Simulation summary

With transition-state theory on r²SCAN+rVV10, we obtain for tris(acetylacetonato)rhodium adsorbed on clean TiN (100) facet (1.78 nm² cell) (remark: not checked against measurements; crowded by its periodic images; the adsorbed molecule has a nearly broken bond) an Arrhenius E_des for intact molecular desorption at 250 °C of 4.52 eV, a log10 of the attempt frequency for molecular desorption in s⁻¹ at 250 °C of 19.4, a 150 °C rate constant for desorption as the intact molecule, as log10(k/s⁻¹) of -34.5, a 250 °C rate constant for desorption as the intact molecule, as log10(k/s⁻¹) of -24.2, a 350 °C rate constant for desorption as the intact molecule, as log10(k/s⁻¹) of -17.2 and a 450 °C rate constant for desorption as the intact molecule, as log10(k/s⁻¹) of -12.2.
Calculations on tetrakis(dimethylamido)zirconium adsorbed on a full inhibitor layer of aniline (bound by aniline → C6H6N* + ½ H2; 2.7 per nm²), less one molecule per cell, on bare W(110) (1.48 nm² cell) with transition-state theory on rev-vdW-DF2//r²SCAN+rVV10 (remark: not checked against measurements; its electronic state is in doubt; with estimated vibrations) yield an Arrhenius E_des for intact molecular desorption at 250 °C of 0.75 eV, a 150 °C rate constant for desorption as the intact molecule, as log10(k/s⁻¹) of 10.1, a 250 °C rate constant for desorption as the intact molecule, as log10(k/s⁻¹) of 11.8 and a 350 °C rate constant for desorption as the intact molecule, as log10(k/s⁻¹) of 12.9.